Computed values

| crystal | space group | functional | density of states within about 0.2 eV of the Fermi level [states/eV per atom] |
|---|---|---|---|
| VTa$_2$Nb$_2$ | No. 12 | DFT-LDA | 1.554 |
| BaPtZnAl$_2$ | No. 107 | r²SCAN-L | 0.640 |